Computed values

DFT-r2SCAN run on Sc4NiIn3 [P4/mmm] finished: elastic tensor component C11 = 123 GPa, elastic tensor component C12 = 57.6 GPa, elastic tensor component C13 = 61.3 GPa, elastic tensor component C33 = 111 GPa, elastic tensor component C44 = 57.5 GPa, elastic tensor component C66 = 49.1 GPa
DFT-r2SCAN run on orthorhombic Y₃Ge₅ finished: elastic tensor component C11 = 157 GPa, elastic tensor component C12 = 30.2 GPa, elastic tensor component C13 = 45.1 GPa, elastic tensor component C22 = 142 GPa, elastic tensor component C23 = 53.1 GPa, elastic tensor component C33 = 152 GPa
r2SCAN+rVV10 run on C₁₆H₂₈N₂O₅ [No. 1] finished: elastic tensor component C11 = 19.7 GPa, elastic tensor component C12 = 8.6 GPa, elastic tensor component C13 = 11.1 GPa, elastic tensor component C22 = 24.6 GPa, elastic tensor component C23 = 8.7 GPa, elastic tensor component C33 = 28.5 GPa
r2SCAN+rVV10 run on Ba₄Te₂SeS [No. 10] finished: elastic tensor component C11 = 63.8 GPa, elastic tensor component C12 = 20.3 GPa, elastic tensor component C13 = 27.7 GPa, elastic tensor component C22 = 63.8 GPa, elastic tensor component C23 = 27.8 GPa, elastic tensor component C33 = 56.2 GPa
r2SCAN+rVV10 run on CaInP (calcium indium phosphide) [No. 129] finished: elastic tensor component C11 = 86.2 GPa, elastic tensor component C12 = 43.9 GPa, elastic tensor component C13 = 18.3 GPa, elastic tensor component C33 = 89.2 GPa, elastic tensor component C44 = 24.3 GPa, elastic tensor component C66 = 42.7 GPa
DFT-r2SCAN run on BaIr2 [P6/mmm] finished: elastic tensor component C11 = 212 GPa, elastic tensor component C12 = 148 GPa, elastic tensor component C13 = 41.7 GPa, elastic tensor component C33 = 119 GPa, elastic tensor component C44 = 24.9 GPa
DFT-r2SCAN run on intermetallic La₃Ru₂Sn₇ [No. 65] finished: elastic tensor component C44 = 28.8 GPa, elastic tensor component C55 = 40.4 GPa, elastic tensor component C66 = 26.0 GPa
r2SCAN+rVV10 run on Cs₂GeSe₄ [No. 12] finished: elastic tensor component C46 = -0.9 GPa
r2SCAN+U run on CoVO₃ (cobalt vanadium oxide) [No. 2] finished: elastic tensor component C11 = 343 GPa, elastic tensor component C12 = 160 GPa, elastic tensor component C13 = 125 GPa, elastic tensor component C22 = 276 GPa, elastic tensor component C23 = 120 GPa, elastic tensor component C33 = 270 GPa
r2SCAN+U run on BaMnIrO6 [P312] finished: elastic tensor component C11 = 200 GPa, elastic tensor component C12 = 97.4 GPa, elastic tensor component C13 = 62.3 GPa, elastic tensor component C33 = 122 GPa, elastic tensor component C44 = 35.9 GPa, elastic tensor component C15 = -15.9 GPa
DFT-r2SCAN run on intermetallic BaCuZn₄ [No. 12] finished: elastic tensor component C44 = 6.6 GPa, elastic tensor component C55 = 17.1 GPa, elastic tensor component C66 = 22.9 GPa, elastic tensor component C15 = -5.9 GPa, elastic tensor component C25 = -17.4 GPa, elastic tensor component C35 = -2.3 GPa
r2SCAN+rVV10 run on C₁₀H₇Br₃N₂O [No. 2] finished: elastic tensor component C11 = 18.7 GPa, elastic tensor component C12 = 5.0 GPa, elastic tensor component C13 = 9.4 GPa, elastic tensor component C22 = 32.8 GPa, elastic tensor component C23 = 10.0 GPa, elastic tensor component C33 = 22.2 GPa
DFT-r2SCAN run on intermetallic YPd₂In₂ [No. 11] finished: elastic tensor component C46 = -0.9 GPa
DFT-r2SCAN run on intermetallic ZrTaPt₄ [No. 12] finished: elastic tensor component C11 = 365 GPa, elastic tensor component C12 = 169 GPa, elastic tensor component C13 = 163 GPa, elastic tensor component C22 = 287 GPa, elastic tensor component C23 = 211 GPa, elastic tensor component C33 = 305 GPa
DFT-r2SCAN run on SrAu2(SO4)4 [C2/m] finished: elastic tensor component C44 = 23.5 GPa, elastic tensor component C55 = 15.8 GPa, elastic tensor component C66 = 12.6 GPa, elastic tensor component C15 = 9.3 GPa, elastic tensor component C25 = 10.1 GPa, elastic tensor component C35 = 12.2 GPa
DFT-r2SCAN run on Ni₃GeS₄ [No. 5] finished: elastic tensor component C44 = 41.5 GPa, elastic tensor component C55 = 37.3 GPa, elastic tensor component C66 = 54.7 GPa, elastic tensor component C15 = -8.8 GPa, elastic tensor component C25 = 1.1 GPa, elastic tensor component C35 = 13.3 GPa
r2SCAN+rVV10 run on Ba₂La₃Te₆ (barium lanthanum telluride) [No. 12] finished: elastic tensor component C46 = 11.7 GPa
DFT-r2SCAN run on ScHf2Zr7 [Immm] finished: elastic tensor component C44 = 27.1 GPa, elastic tensor component C55 = 39.6 GPa, elastic tensor component C66 = 52.1 GPa
r2SCAN+rVV10 run on Ag2BeSiTe4 [I-4] finished: elastic tensor component C16 = -0.2 GPa
DFT-r2SCAN run on intermetallic VFePd₄ [No. 123] finished: elastic tensor component C11 = 282 GPa, elastic tensor component C12 = 90.0 GPa, elastic tensor component C13 = 141 GPa, elastic tensor component C33 = 245 GPa, elastic tensor component C44 = 88.7 GPa, elastic tensor component C66 = 33.2 GPa
DFT-r2SCAN run on Ba₂CuMoO₆ (barium copper molybdenum oxide) [No. 12] finished: elastic tensor component C11 = 173 GPa, elastic tensor component C12 = 71.4 GPa, elastic tensor component C13 = 60.5 GPa, elastic tensor component C22 = 214 GPa, elastic tensor component C23 = 70.1 GPa, elastic tensor component C33 = 198 GPa
r2SCAN+U run on CrV₅(PO₄)₆ [No. 1] finished: elastic tensor component C11 = 255 GPa, elastic tensor component C12 = 113 GPa, elastic tensor component C13 = 115 GPa, elastic tensor component C22 = 234 GPa, elastic tensor component C23 = 139 GPa, elastic tensor component C33 = 239 GPa
r2SCAN+rVV10 run on C₁₆H₁₂MnN₂O₄ [No. 2] finished: elastic tensor component C45 = -4.8 GPa, elastic tensor component C46 = -2.7 GPa, elastic tensor component C56 = 5.5 GPa
DFT-r2SCAN run on Ca₆TaO₈ (calcium tantalum oxide) [No. 225] finished: elastic tensor component C11 = 210 GPa, elastic tensor component C12 = 60.2 GPa, elastic tensor component C44 = 71.3 GPa